Calculated properties

r²SCAN+rVV10 run on Bi2CdSr2 (010) in Cmc21, No. 36 finished: surface energy γ = 0.66 J/m^2
Meep, on r²SCAN with the gap of HSE06 run on CdMg2N2 in I4/mmm, No. 139 finished: wire-grid extinction ratio (ER) at λ = 193 nm = 20.8 dB, wire grid polarizer transmission (193 nm) = 27 %